First-principles data

Ba<sub>2</sub>CrNbO<sub>6</sub> [Fm-3m, cubic] / DFT (r2SCAN) / net magnetization: 0.00 μB per atom
NbRuP [Pnma, orthorhombic] / DFT (r2SCAN) / net magnetization: 0.00 μB per atom
Be<sub>4</sub>SeF<sub>6</sub> [F-43m, cubic] / r2SCAN+rVV10 / net magnetization: 0.00 μB per atom
LiHfIrSn [F-43m] / DFT-PBE / net magnetization: 0.00 μB per atom
V<sub>2</sub>ReO<sub>6</sub> [P-31m, trigonal] / DFT (r2SCAN) / net magnetization: 0.56 μB per atom
LiCrMoCl<sub>7</sub> [P2/c, monoclinic] / DFT (r2SCAN) / net magnetization: 0.30 μB per atom
ZrOS [R-3m] / r2SCAN+rVV10 / net magnetization: 0.00 μB per atom
CoRhO<sub>4</sub> [Fdd2, orthorhombic] / DFT (r2SCAN) / net magnetization: 0.32 μB per atom
CaHf<sub>2</sub>SnO<sub>6</sub> [Pmn2<sub>1</sub>, orthorhombic] / DFT-PBE / net magnetization: 0.00 μB per atom
Sc<sub>3</sub>Ru<sub>2</sub>Ag<sub>3</sub>Zn<sub>4</sub> [P4/mmm, tetragonal] / DFT (r2SCAN) / net magnetization: 0.00 μB per atom
K<sub>3</sub>Zn<sub>2</sub>MnF<sub>9</sub> [P4/mmm, tetragonal] / r2SCAN+U / net magnetization: 0.00 μB per atom
TlAuTe [Cmcm, orthorhombic] / r2SCAN+rVV10 / net magnetization: 0.00 μB per atom
Tl<sub>2</sub>HfF<sub>6</sub> [P-3m1, trigonal] / hybrid DFT (HSE06) / net magnetization: 0.00 μB per atom
MnVO<sub>4</sub> [I-4m2, tetragonal] / r2SCAN+U / net magnetization: 0.67 μB per atom
RbC<sub>2</sub>O<sub>2</sub> [C2/m, monoclinic] / DFT (r2SCAN) / net magnetization: 0.00 μB per atom
Cs<sub>3</sub>ScCl<sub>6</sub> [I4/m, tetragonal] / r2SCAN+rVV10 / net magnetization: 0.00 μB per atom
Ag<sub>2</sub>MnSnSe<sub>4</sub> [Pmn2<sub>1</sub>, orthorhombic] / DFT-PBE / net magnetization: 0.00 μB per atom
La<sub>4</sub>Fe<sub>2</sub>As<sub>3</sub>O<sub>4</sub> [I4/mmm, tetragonal] / DFT (r2SCAN) / net magnetization: 0.00 μB per atom
ScPd<sub>2</sub>Ge [Pnma, orthorhombic] / DFT (r2SCAN) / net magnetization: 0.00 μB per atom
Mg3N2 [P-3m1] / hybrid DFT (HSE06) / net magnetization: 0.00 μB per atom
CaCuSb [P6<sub>3</sub>/mmc, hexagonal] / hybrid DFT (HSE06) / net magnetization: 0.00 μB per atom
NaRu3IrO8 [Cm] / DFT (r2SCAN) / net magnetization: 0.00 μB per atom
Bi<sub>2</sub>Be<sub>2</sub>O<sub>5</sub> [C2, monoclinic] / DFT (r2SCAN) / net magnetization: 0.00 μB per atom
Rb3Mn4F12 [Pmmm] / DFT (r2SCAN) (remark: the magnetic order is undecided) / net magnetization: 1.00 μB per atom
NaMg<sub>2</sub>MnTe<sub>4</sub> [Pmn2<sub>1</sub>, orthorhombic] / DFT-PBE / net magnetization: 0.50 μB per atom
Cs3PdPb5Te [P21/m] / r2SCAN+rVV10 / net magnetization: 0.00 μB per atom
Mg<sub>2</sub>VO<sub>4</sub> [Fd-3m, cubic] / DFT (r2SCAN) / net magnetization: 0.00 μB per atom
LuNi2Al3 [P6/mmm] / DFT-PBE / net magnetization: 0.00 μB per atom
Ba<sub>2</sub>AuBi [I4/mmm, tetragonal] / r2SCAN+rVV10 / net magnetization: 0.00 μB per atom
Li2BeOF2 [R3m] / DFT (r2SCAN) / net magnetization: 0.00 μB per atom
Hf6Ga2CN [Fm-3m] / DFT (r2SCAN) / net magnetization: 0.00 μB per atom
SrRhAs [P2<sub>1</sub>3, cubic] / DFT (r2SCAN) / net magnetization: 0.00 μB per atom